compound	symmetry	method	onset of direct absorption at 1 per μm [eV]	calculated onset above band gap [eV]	onset of direct absorption at 10 per μm [eV]	direct absorption at 589 nm [per μm]	efficiency of an ideal solar cell 0.5 μm thick by direct absorption [%]
KCeSiSe4	P21	r2SCAN+rVV10 shifted to the HSE06 gap	3.09	0.14	4.97	0.00	1.5
EuBr2·H2O	Pnma	r2SCAN shifted to the HSE06 gap	3.69	0.22	4.55	0.00	0.7
AcCrMoO6	P312	r2SCAN+U shifted to the HSE06 gap	2.94	0.37	3.17	0.00	4.7
Cs3K2AgCl6	C2/m	r2SCAN+rVV10 shifted to the HSE06 gap	5.87	1.09	6.56	0.00	0.0
SrCa2Si3O9	P-1	r2SCAN shifted to the HSE06 gap	7.24	0.78	8.22	0.00	0.0
NaLiThBr6	P-31c	r2SCAN+rVV10 shifted to the HSE06 gap	5.41	0.02	5.56	0.00	0.0
KLiSnCl6	P-31c	r2SCAN+rVV10 shifted to the HSE06 gap	4.60	0.09	4.74	0.00	0.0
Li4MnPdO6	C2	r2SCAN+U shifted to the HSE06 gap	3.71	0.30	3.86	0.00	0.5
NaHgCrCl6	P-31c	r2SCAN+U+rVV10 shifted to the HSE06 gap	3.93	0.09	4.58	0.00	0.1
C12H10Cl2HgN2O4	P-1	r2SCAN+rVV10 shifted to the HSE06 gap	3.61	0.25	4.93	0.00	1.1
In2UBr4F2	C2/m	r2SCAN+rVV10 shifted to the HSE06 gap	3.80	0.55	4.81	0.00	0.4
CsBaAu3H6	R3	r2SCAN shifted to the HSE06 gap	3.43	0.10	3.62	0.00	1.5